DFT results

compound & system & theory & remark & result \\
\hline
aqueous F⁻ attack on cluster-modeled low-k organosilicate (Si(OSiH₃)₂(CH₃)-OSiH₃) with Si-O bond rupture & 3 additional explicit water molecules, 1 M etchant, associative mechanism & ωB97M-V/SMD//B3LYP-D4 & this method missed its lab check & Gibbs free energy barrier at 25 °C (largest rise from the reactants or any preceding minimum) 79.4 kJ mol⁻¹; base-10 logarithm of the per-bond Eyring rate in s⁻¹ at 25 °C and an etchant concentration of 1 mol L⁻¹ -1.1; dilute-limit log k at 25 °C (k = second-order Eyring rate constant per bond in M⁻¹ s⁻¹) -1.1 \\
OH-terminated amorphous Al₂O₃ (7.2 OH nm⁻²) & reaction Ru(tmm)(CO)3 → Ru(tmm)(CO)2* + CO (Ru(tmm)(CO)3 = tricarbonyl(trimethylenemethane)ruthenium) at a full inhibitor layer of aniline (bound by aniline + OH* → C6H6N* + H2O; 4.5 per nm²), supercell area of 1.11 nm² & HSE06-D3(BJ)//r2SCAN+rVV10 & not checked against measurements; a surface atom is drawn up, over an unknown barrier; from a constrained structure, not a true saddle; one patch of a glass that a learned potential made; the slab has a lower form & apparent barrier (transition state vs. separated reactants) 6.29 eV; activation energy from the adsorbed state 6.79 eV; ΔE_TS, inhibited minus uninhibited surface, each at its best site 5.53 eV \\